CH3CH2CH2CH* dissociation to CH3CH2CH2C* + H* at the (10-15) surface of ruthenium; harmonic transition-state theory on r2SCAN+rVV10//rev-vdW-DF2 (remark: the same calculation in rev-vdW-DF2 missed its lab check on barriers); log10 of the forward rate constant in s⁻¹ (200 °C) 12.7; log10 of the forward rate constant in s⁻¹ (300 °C) 12.8; log10 of the forward rate constant in s⁻¹ (400 °C) 12.9; log10 of the backward rate constant in s⁻¹ (300 °C, per site at unit coverages) 4.7
MoOCl* dissociation to MoCl* + O* at the (111) surface of molybdenum; harmonic transition-state theory on rev-vdW-DF2 (remark: this method missed its lab check on barriers); log10 of the forward rate constant in s⁻¹ (200 °C) 4.8; log10 of the forward rate constant in s⁻¹ (300 °C) 6.2; log10 of the forward rate constant in s⁻¹ (400 °C) 7.2; log10 of the backward rate constant in s⁻¹ (300 °C, per site at unit coverages) 7.1